Computed values

Crystal	System	Method	Remark	+4/+2 CTL referenced to the VBM of amorphous InGaZnO<sub>4</sub> [eV]
an O vacancy with added 2 H near the interface of amorphous SiO2 on amorphous InGaZnO4 (model 2)	0.5 Å into the amorphous InGaZnO4 from interface 2	r2SCAN	one site in one model; one charge is only metastable; the glass itself may hold the carrier; the passivant doesn't stay bonded at the defect; a nearby site is lower; a lower state of another sort isn't counted; includes a wider rearrangement of the stack; an unsure charge correction; the same calculation in HSE06 missed its lab check	1.52